Within rev-vdW-DF2, a free-standing 2D crystal of monoclinic WMoS₂Se₂ (C2/m, no. 12) (2-layer stack) is found to have an ionization potential of 6.0 eV.

Within DFT (r2SCAN), the (010) facet of monoclinic Mn₂TiSe₄ (Cm, no. 8) (film thickness 3.5 Å) is found to have an ionization potential of 5.8 eV.

The (111) facet of cubic cesium zirconium chloride (Fm-3m, no. 225) (film thickness 12.0 Å) was studied in HSEsol, where its ionization potential equals 7.8 eV.

The (010) surface of AgGeSiP3 (Cm) (7.5 Å film) was studied in DFT-PBEsol, where its ionization potential equals 5.2 eV.

Within DFT (r2SCAN), the (001) surface of CaZnP (C2/m) (18.8 Å film) is found to have an ionization potential of 3.0 eV.

The (110) facet of cubic potassium hexafluoronickelate(IV) (Fm-3m, no. 225) (film thickness 5.7 Å) was studied in PBEsol+U, where its ionization potential equals 8.3 eV.

The (110) facet of monoclinic Ca₂Ni₃O₈ (C2/m, no. 12) (film thickness 5.0 Å) was studied in hybrid DFT (HSE06), where its ionization potential equals 6.3 eV.

Cr substituting for W in a sheet of WMoTe₄ (1 of 6 replaced) was studied in DFT (r2SCAN), where its ionization potential equals 5.0 eV.

The (11-20) facet of corundum-type indium oxide (R-3c, no. 167) (film thickness 11.0 Å) was studied in HISS, where its ionization potential equals 8.2 eV. In the lab, In2O3 (Ia-3) shows an ionisation energy of 8.15 eV.

Within HISS, the (010) facet of monoclinic LuSeO₃F (P2₁/m, no. 11) (film thickness 13.8 Å) is found to have an ionization potential of 8.1 eV.

The (11-20) facet of wurtzite magnesium sulfide (P6₃mc, no. 186) (film thickness 10.1 Å) was studied in DFT-PBEsol, where its ionization potential equals 6.5 eV.

The (11-20) facet of trigonal Al₃BN₂P₂ (P3m1, no. 156) (film thickness 8.2 Å) was studied in hybrid DFT (HSE06), where its ionization potential equals 5.3 eV.